Task: estimate the r²SCAN result for Mg7Ag2 [P-3m1].
Answer: phonon-limited resistivity at room temperature along the most conductive direction (r2SCAN, with any spin-orbit correction) 6.63 micro-ohm cm

Q: What does r²SCAN give for Sc2AsS [R-3m]?
A: The phonon-limited resistivity at room temperature along the most conductive direction (r2SCAN, with any spin-orbit correction) is 17.16 micro-ohm cm.

Q: What does r²SCAN give for Li4Zn3Ga [P-4m2]?
A: The phonon-limited resistivity at room temperature along the most conductive direction (r2SCAN, with any spin-orbit correction) is 8.06 micro-ohm cm.

Q: What does r²SCAN give for Pd3Se2 [R32]?
A: The phonon-limited resistivity at room temperature along the most conductive direction (r2SCAN, with any spin-orbit correction) is 25.50 micro-ohm cm.

Task: estimate the r²SCAN result for NiCu7 [Fm-3m].
Answer: phonon-limited resistivity at room temperature along the most conductive direction (r2SCAN, with any spin-orbit correction) 2.78 micro-ohm cm

Q: What does r²SCAN give for Zr3ON [R-3]?
A: The phonon-limited resistivity at room temperature along the most conductive direction (r2SCAN, with any spin-orbit correction) is 54.20 micro-ohm cm.

Q: What does r²SCAN give for ScTcGe [P-62m] (spin-orbit: if heavy)?
A: The phonon-limited resistivity at room temperature along the most conductive direction (r2SCAN, with any spin-orbit correction) is 134.25 micro-ohm cm, the ratio of worst-direction to best-direction resistivity in r2SCAN, after any SOC correction is 1.35, the r2SCAN Ziman electron-phonon resistivity at 77 K, SOC-corrected where applicable is 20.64 micro-ohm cm, the phonon-limited TCR at room temperature (r2SCAN, including any SOC correction) is 0.369 % per K, the Drude relaxation time at room temperature (r2SCAN, with any spin-orbit correction) is 8.0 fs and the unscreened plasma frequency ωp from the r²SCAN functional is 2.04 eV.

Q: What does r²SCAN give for Ni2AlGe3 [P-4m2] (spin-orbit: if heavy)?
A: The phonon-limited resistivity at room temperature along the most conductive direction (r2SCAN, with any spin-orbit correction) is 10.67 micro-ohm cm, the ratio of worst-direction to best-direction resistivity in r2SCAN, after any SOC correction is 1.31, the r2SCAN Ziman electron-phonon resistivity at 77 K, SOC-corrected where applicable is 1.61 micro-ohm cm, the phonon-limited TCR at room temperature (r2SCAN, including any SOC correction) is 0.371 % per K, the Drude relaxation time at room temperature (r2SCAN, with any spin-orbit correction) is 12.6 fs and the plasma frequency ωp (r²SCAN, with any spin-orbit correction) is 5.79 eV.

Task: estimate the r²SCAN result for K2Mg2Cd15 [R-3m].
Answer: phonon-limited resistivity at room temperature along the most conductive direction (r2SCAN, with any spin-orbit correction) 32.46 micro-ohm cm

Q: What does r²SCAN give for Sc3Rh4Cu [P4/mmm] (spin-orbit: if heavy)?
A: The phonon-limited resistivity at room temperature along the most conductive direction (r2SCAN, with any spin-orbit correction) is 10.27 micro-ohm cm, the ratio of worst-direction to best-direction resistivity in r2SCAN, after any SOC correction is 1.24, the r2SCAN Ziman electron-phonon resistivity at 77 K, SOC-corrected where applicable is 2.06 micro-ohm cm, the phonon-limited TCR at room temperature is 0.356 % per K, the Drude relaxation time at room temperature (r2SCAN, with any spin-orbit correction) is 19.6 fs and the plasma frequency ωp (r²SCAN, with any spin-orbit correction) is 4.60 eV.